Calculated properties

We ran DFT (PBEsol) on an As(Si) center in tetragonal ZrCoSi (space group P4/nmm) (1-in-8 replacement) and found that its density of states within about 0.4 eV of the Fermi level is 0.724 states/eV per atom. When a Ru(Zr) center in lanthanum zirconium oxide pyrochlore (1-in-8 replacement) is calculated with HSE06 hybrid DFT, the lattice constant a is 10.74 Å, the mean distance from the doped site to its 6 nearest neighbours is 2.018 Å and the change in volume per atom is -1.120 %. When a (110) film of SrCa4Mg (about 8 Å thick (on the ordered crystal's own axes), with La for the outermost Ca) is calculated with HSE06 hybrid DFT, the calculated band gap is 0.0 eV. When triclinic AlGa4N3As2 (space group P1) is calculated with HSE06 hybrid DFT, the mean distance from Ga to its 2 nearest neighbours is 2.006 Å. When monoclinic HfGe3O8 (space group C2/m) is calculated with vdW-DF2, the calculated widest gap near the Fermi level is 2.055 eV and the calculated gap between filled and empty levels is 2.055 eV. We ran DFT (PBEsol) on orthorhombic Bi4SO3Te2 (space group C222) and found that its volume is 22 Å³/atom. We ran SCAN on trigonal NbW3S5Se3 (space group P3m1) and found that its density of states within about 0.4 eV of the Fermi level is 0.196 states/eV per atom. When a film, in (101) orientation, of Ag2Cu3 (~8 Å thick, outermost Ag replaced by Ti) is calculated with vdW-DF-cx, the density of states within about 0.2 eV of the Fermi level is 0.650 states/eV per atom, the spin polarisation near the Fermi level is 12.60 % and the largest spin moment on one atom is 0.717 μB. When the (1 0 0) surface plane of tetragonal La3Fe2N3P2 (space group I4/mmm) (3.8 Å thick film) is calculated with HISS, the largest spin moment on one atom is 2.972 μB. We ran DFT-LDA on a film, in (001) orientation, of Ir6NiGa5 (approx. thickness: 13 Å, orientation: {110} (parent cubic basis), substitution: Cd for outermost Ga) and found that its net magnetic moment is 0.0 μB/atom. We ran HSE06 hybrid DFT on the (11-20) surface of Sc2AsSe (space group R-3m) (7.6 Å film) (remark: doubtful: it includes the strain energy of another functional's geometry) and found that its surface energy is 1.2 J/m2. When a Mo(i)^{0} center in orthorhombic MoPO4 (space group Cmcm) (supercell of 48 atoms) is calculated with r2SCAN meta-GGA (remark: not the ground state; doubtful), the calculated widest gap near the Fermi level is 0.438 eV and the calculated gap between filled and empty levels is 0.148 eV. When the (110) surface of WSi (space group P4/nmm) (11.2 Å film) is calculated with mBEEF, the density of states within about 0.2 eV of the Fermi level is 0.422 states/eV per atom. We ran PBEsol+DMFT on the (10-10) surface plane of hexagonal chromium heminitride (4.1 Å thick film) and found that its largest lasting moment of a d shell in the paramagnet is 0.742 μB, its largest instantaneous moment of a d shell is 2.176 μB and its mass enhancement of the quasiparticles is 1.832. We ran HSE06 hybrid DFT on the (1 1 0) surface plane of tetragonal Cs5AgBr4 (space group I4/mmm) (3.6 Å thick film) and found that its ionization energy is 3.7 eV. When the (0 1 0) surface plane of monoclinic Ir2Rh3 (space group P2_1/m) (5.7 Å thick film) is calculated with HISS+SOC, the work function is 5.2 eV. When the (001) surface of CrPd4 (space group I4/m) (5.8 Å film) is calculated with HSEsol (remark: not the ground state; doubtful: it includes the strain energy of another functional's geometry), the surface energy is 1.7 J/m2. We ran TASK on the (100) surface of FrGaS2 (space group C2/c) (10.3 Å film) and found that its electron affinity is 1.1 eV. We ran PET-OMat-S (machine-learned potential) on a Sr(Zr)^{0} center in cubic Sr2ZrAlO6 (space group Fm-3m) (vs. pure elements, 40 atoms/cell) and found that its formation energy is 8.3 eV. When the (1 1 0) surface plane of tetragonal Y2ZnIn (space group P4/mmm) (5.1 Å thick film) is calculated with r2SCAN+SOC (remark: doubtful), the density of states within about 0.2 eV of the Fermi level is 1.142 states/eV per atom. We ran optB88-vdW on orthorhombic tungsten hemicarbide and found that its density of states within about 0.4 eV of the Fermi level is 0.504 states/eV per atom. We ran HSE06 hybrid DFT on monoclinic Rb2Al2Se3S (space group Pm) and found that its volume is 35 Å³/atom. We ran r2SCAN meta-GGA on triclinic In3Ga3N3PAs2 (space group P1) and found that its volume is 19 Å³/atom. When monoclinic BaPbAl4O8 (space group Pm) is calculated with rMGGAC (remark: doubtful), the mean electron effective mass is 3.79 m_e.